## rhombohedral Cd4ZnS4Se [R3m, #160], +1.2% biaxial strain in the (0001) plane
HISS+SOC results
calculated smallest direct gap: 2.434 eV